Computed values

## hydroxylated monoclinic ZrO₂(1̄11) surface (4.5 bridging OH/nm²), surface Zr atom (bonded to 6 O, and to C of the adsorbate; 1.6 Å below the adsorbate-free surface's top heavy atom) beside intact adsorbed CO, adsorbed at an areal density of 0.75/nm²
HSE06 ΔSCF on r2SCAN+rVV10 geometries results
remark: its lab check passed, but had no case like this; its calibration, in a metal, may not carry over; less sure for a transition metal in a compound
core-level Zr 3d5/2 binding energy (from the vacuum level of the adsorbate-free surface, calibrated to one measured line): 185.89 eV